Computed values

HfN [Fm3̄m, no. 225], C bound to the Hf vacancy, C coordinated to 1 N, host N in off-lattice positions; RPBE on rescaled r2SCAN geometries (remark: not checked against measurements); interstitial C–vacancy binding energy without zero-point correction (positive = attractive) 0.65 eV; zero-point-corrected vacancy binding energy E_bind of interstitial C (ZPE from r2SCAN, positive when binding is favorable) 0.62 eV
NbN [P6̄m2, no. 187], C bound to the N vacancy, C adjacent to 6 Nb and 2 N; PBEsol on rescaled r2SCAN geometries (remark: not checked against measurements); interstitial C–vacancy binding energy without zero-point correction (positive = attractive) 7.92 eV; zero-point-corrected vacancy binding energy E_bind of interstitial C (ZPE from r2SCAN, positive when binding is favorable) 7.95 eV
TaN [P-62m], C trapped at a vacancy of N, C next to 5 Ta; r2SCAN+rVV10 on rescaled r2SCAN geometries (remark: not checked against measurements; the lowest interstitial has a host atom off its site, which may take a high barrier to reach; in the undisturbed crystal it would dissolve less, bind to vacancies much more strongly and perhaps move faster); interstitial C–vacancy binding energy without zero-point correction (positive = attractive) 4.48 eV; zero-point-corrected vacancy binding energy E_bind of interstitial C (ZPE from r2SCAN, positive when binding is favorable) 4.48 eV
MoN [Pnma, no. 62], C bound to the N vacancy, carbon with 6 Mo in its first coordination shell; r2SCAN (remark: not checked against measurements); interstitial C–vacancy binding energy without zero-point correction (positive = attractive) 4.45 eV; interstitial C–vacancy binding energy including zero-point energy (positive = attractive) 4.45 eV